Calculated properties

Within r²SCAN, the neutral V_Ni defect (site 1 of 4) in tetragonal TaFe2Ni9 in P4/mmm, no. 123 (relative to the pure elements, supercell of 48 atoms) is found to have an E_form of 1.70 eV.